Computed values

At the r2SCAN+U level, murdochite-type MnNi6O8 (#225) shows a ⟨V_Bader⟩(Ni) of 8.6 Å^3, a ⟨V_Bader⟩(Mn) of 6.4 Å^3 and a ⟨V_Bader⟩(O) of 10.9 Å^3.

At the r2SCAN+rVV10 level, C12H12F8I2N2 (P21/c) shows a ⟨V_Bader⟩(C) of 7.2 Å^3, a ⟨V_Bader⟩(H) of 6.5 Å^3, a ⟨V_Bader⟩(N) of 22.2 Å^3, a ⟨V_Bader⟩(I) of 43.7 Å^3 and a ⟨V_Bader⟩(F) of 14.0 Å^3.

According to r2SCAN+U, VTiO4 (#12) has a bulk modulus divided by modulus of rigidity of 2.82, a longitudinal wave velocity of 8.25 km s⁻¹, a shear sound velocity of 4.05 km s⁻¹, an average acoustic velocity of 4.54 km s⁻¹, a Debye temperature θ_D of 595 K and a minimum phonon thermal conductivity of 1.8 W m-1 K-1.

According to r²SCAN, Au2ZnIn (Pmmn) has a cell volume per atom of 19.8 Å3/atom.

According to r²SCAN, ZnNi6Ti (#123) has a 3d orbital population per Ti atom (occupied states) of 3.0, an occupied Ti 3d band center relative to the Fermi level of -2.74 eV, a 3d orbital population per Ni atom (occupied states) of 8.9, an occupied Ni 3d band center relative to the Fermi level of -2.04 eV, a 3d orbital population per Zn atom (occupied states) of 10 and an occupied Zn 3d band center relative to the Fermi level of -7.27 eV.

According to r²SCAN, NbTaSe3 (#11) has a 5d orbital population per Ta atom (occupied states) of 4.0, an occupied Ta 5d band center relative to the Fermi level of -3.14 eV, a 4d orbital population per Nb atom (occupied states) of 4.2, an occupied Nb 4d band center relative to the Fermi level of -2.71 eV, a 4p orbital population per Se atom (occupied states) of 4.4 and an occupied Se 4p band center relative to the Fermi level of -4.03 eV.

At the r²SCAN level, CuBa2Li7N4 (#44) shows a conduction-band effective mass of 0.58 m_0.

At the r²SCAN level, ZnAu2Ti (#123) shows an elastic tensor component C11 of 183 GPa, an elastic tensor component C12 of 117 GPa, an elastic tensor component C13 of 126 GPa, an elastic tensor component C33 of 172 GPa, an elastic tensor component C44 of 72.0 GPa and an elastic tensor component C66 of 58.1 GPa.

At the r²SCAN level, metallic lithium (#229) shows a DOS at the Fermi level of 0.43 per eV per atom.

At the r²SCAN level, johachidolite (AlCaB3O7) shows a bulk modulus B_0 of 198 GPa.

According to r²SCAN, SrScPt2Zn (I-4m2) has a spectral position of the reflectivity minimum of 530 nm and a dip reflectance of 40 %.

According to r²SCAN, Sc2HfAlN (P4/mmm) has a real permittivity ε′ at 633 nm of 19 and an ε_2 at 633 nm of 21.